A neutral Al self-interstitial (Alᵢ) in Ba₃AlSn₂O₉ [P-3m1] (relative to the pure elements, supercell of 30 atoms) was studied in DFT-r2SCAN, where its E_f equals -2.78 eV.
Within DFT-PBEsol, a neutral vacant Sb site (Vac_Sb) (site 3 of 3) in Al₄AsSb₃ [I-42m] (32-site supercell) (remark: doubtful) is found to have a total spin magnetic moment of the cell of 0.333 μ_B and a highest spin moment of any atom of 0.045 μ_B.
Ba₁₅LaBi₄Se₈ [Pm] was studied in MS-PBEl, where its density of states within about 0.4 eV of the Fermi energy equals 0.679 states/eV per atom.
A neutral vacant Ir site (Vac_Ir) (site 1 of 2) in NbWIr₆ [P-6m2] (24-site supercell) was studied in DFT-PBEsol, where its density of states within about 0.4 eV of the Fermi energy equals 0.496 states/eV per atom.
PdAu₂In [I-4m2] was studied in PET-OMAD-S (machine-learned potential) (remark: without LO-TO splitting), where its maximum zone-center phonon frequency (no LO-TO splitting) equals 159 cm^-1.
A two-dimensional (2D) nanosheet of Zr₂TaSe₅Te [Cm] (1-layer-thick film) was studied in r2SCAN+D3(BJ), where its mean distance to the closest neighbouring atom equals 2.659 Å, its vertical distance between the top and bottom atoms equals 3.492 Å, its cell length a equals 3.708 Å and its lattice parameter b equals 19.31 Å.
Bi incorporated on the Sn sublattice (Bi_Sn) in Sn₂ZrF₈ [C2/m] (1-in-6 replacement) was studied in rVV10 (remark: doubtful: differences from other cells or methods may come from unequal k-meshes, smearings or other settings), where its highest spin moment of any atom equals 0.226 μ_B.
The (10-10) surface of La₃Pt₂CuIn₃ [P-62m] (6.7 Å thick) was studied in DFT-PBEsol, where its surface energy σ equals 1.22 J m⁻².